Simulation summary

- TaNi5 (P-62m), on the lattice of VNi5: vdW-DF-cx DOS within ~0.2 eV of E_F 0.746 states/eV per atom
- Ag₄Al₄S₅O₃ (P1): LDA effective mass of electrons 0.25 m0
- platinum monogermanide (P4/nmm): mBEEF DOS within ~0.2 eV of E_F 0.130 states/eV per atom
- ordered In₀.₅Ga₀.₅S (P2₁/m): LDA (remark: without LO-TO splitting) highest Γ-point phonon frequency 426 1/cm
- trigonal lithium niobate, +1% biaxial strain in the (0001) plane, other dimensions held: r2SCAN nearest-neighbor distance averaged over all atoms 1.921 Å, distance from oxygen to the closest atom in its first coordination shell 1.880 Å, longest center-to-vertex distance in the O coordination polyhedron 2.251 Å
- Ti₂NbC₂Si (P6₃mc): PET-OMAD-S (machine-learned potential) (remark: without LO-TO splitting) highest Γ-point phonon frequency 650 1/cm
- Mg₂CdZnTe₄ (Cm): PBEsol direction-averaged hole mass m_h (harmonic mean) 0.357 m0, G_Hill 13.82 GPa, VRH-averaged elastic modulus E 37.18 GPa, highest zone-center phonon frequency of the computed cell 263.6 1/cm, ΔE_mix vs. Cm Cd₃ZnTe₄ and Cm Mg₃ZnTe₄ 1.130 meV atom⁻¹, VRH Poisson's ratio 0.345
- Ta₃ZrW₂C₃ (P3m1): r2SCAN DOS within ~0.2 eV of E_F 0.454 states/eV per atom